DFT results

HSE06-D3(BJ)//r2SCAN+rVV10 gives the reaction SiH4(g) → SiH3* + H* (dissociative adsorption) at two neighbouring rebonded atoms at a step's foot (bare Si and bare Si) on stepped silicon (001)-(2×1) surface, rebonded SB edge structure, all other surface sites capped by H (4.73 nm² surface cell) (remark: not checked against measurements) an adsorption energy prior to reaction, negative for binding of -0.31 eV and a reaction energy relative to the separated reactants of -2.62 eV.

r2SCAN+rVV10 gives the etch step (*O)2SiF2 + PF5(g) → (*O)SiF3 + *OPF4 (PF5 breaking the Si-O back bond) on α-quartz SiO2(0001) surface with 9.7 geminal OH groups per nm² (1.44 nm² surface cell) (remark: not checked against measurements) a pre-reaction adsorption energy (negative = favorable) of -0.46 eV, a reaction energy from separated reactants to product of 1.89 eV and a reaction energy ΔE at the best site identified (product minus isolated reactants) of 1.78 eV.